Simulation summary

## Pb4FeRuTa2O12 (I4/mmm)
PBEsol results
remark: doubtful: the cell and its end members may not have kept one structure
energy of mixing from Pb2FeTaO6 and Pb2RuTaO6 in the P4/mmm structure: -18.43 meV/atom